[r2SCAN + dilute-defect thermodynamics] Al2Y (space group Fd-3m), 0.2 at% Al above stoichiometry (remark: this method missed its lab check on diffusion in compounds): effective activation energy at 300 °C of diffusion by the Al vacancy, formation plus migration = 3.28 eV, effective activation energy at 300 °C of diffusion by the Y vacancy, formation plus migration = 1.15 eV, effective activation energy at 300 °C of diffusion by the Al antisite-vacancy pair, formation plus migration = 2.13 eV, effective activation energy at 300 °C of diffusion by the Y antisite-vacancy pair, formation plus migration = 7.22 eV, effective activation energy at 300 °C of diffusion by the divacancy, formation plus migration = 3.48 eV, effective activation energy at 300 °C of diffusion by the Al interstitial, formation plus migration = 3.54 eV
[B3LYP-D4/C-PCM with no outer waters] aqueous [Bi(NO3)(H2O)7]²⁺ ion, square antiprismatic, singlet, ligand bound by 1 O; ligand, in any protonation state: nitrate: bond length from Bi to the ligand's O = 2.589 Å, shortest bond length from Bi to water = 2.497 Å, longest bond length from Bi to water = 2.534 Å